Q: What does DFT (r2SCAN) give for Ga₂Fe₆C (No. 123)?
A: The mean Bader basin volume (Fe) is 11.3 Å³, the mean Bader basin volume (Ga) is 13.9 Å³ and the mean Bader basin volume (C) is 9.0 Å³.

Task: estimate the r2SCAN+rVV10 result for Hf₂MnNa₂Te₆ (No. 12).
Answer: mean Bader basin volume (Na) 10.0 Å³, mean Bader basin volume (Mn) 14.0 Å³, mean Bader basin volume (Hf) 14.9 Å³ and mean Bader basin volume (Te) 44.1 Å³